Calculated properties

BEEF-vdW predicts that ZrCo3Si2 (P6/mmm) has a DOS near E_F (about ±0.2 eV) of 0.632 states/eV per atom.

LDA (VWN) gives La4AuGa (P4/mmm) a DOS near E_F (about ±0.2 eV) of 1.209 states/eV per atom.

PBEsol+SOC gives WMoPt4 (P4/mmm) (+2.4% uniaxial strain along [001]) a DOS near E_F (about ±0.2 eV) of 0.670 states/eV per atom.

r2SCAN+rVV10 predicts that B2 CoFe (ε_biax = +2.4% in the (110) plane) has a DOS near E_F (about ±0.2 eV) of 0.316 states/eV per atom, an average v_F of 6.880 10⁵ m/s, a spin polarisation near the Fermi level of -17.81 %, a maximum site-projected spin moment of 3.125 μ_B, an elastic strain energy of 16.21 meV per atom and a direction-averaged in-plane stress σ_ip (positive for tension) of 9.238 GPa. When unstrained Fe0.5Co0.5 (B2, Pm-3m) is measured, the ordered moment is 3 μB (for Fe, ordered alloy, approximate value, polarised neutron diffraction).